Computed values

Formula  Space group  System  Theory  Remark  Surface formation energy [J/m²]  expt.
Ti2NiP  P21/m  (001) surface, 12.9 Å film  N12  -  2.66  -
anatase-type ZrO2(110) slab  -  4.2-Å-thick slab  r²SCAN  -  1.90  ZrO2 (monoclinic, P21/c): mean surface energy 3.4 J/m² (surface enthalpy, anhydrous surface, averaged over facets, calorimetry on nanoparticles)
Y2PdGa(110) slab  No. 123  9.9-Å-thick slab  WC  doubtful: it includes the strain energy of another functional's geometry  1.18  -
KHS(11-20) slab  No. 160  9.8-Å-thick slab  r2SCAN+rVV10  doubtful: it includes the strain energy of another functional's geometry  0.30  -
In2Ge(110) slab  No. 225  9.5-Å-thick slab  r²SCAN  -  0.40  -
VPd5Au2(100) slab  No. 139  5.9-Å-thick slab  r²SCAN  doubtful: it includes the strain energy of another functional's geometry  1.58  -
Pt3Cu2In(010) slab  No. 65  6.0-Å-thick slab  PET-OMat-S (machine-learned potential)  -  1.29  -
TaV2Si6(001) slab  No. 21  6.4-Å-thick slab  r2SCAN+SOC  -  2.29  -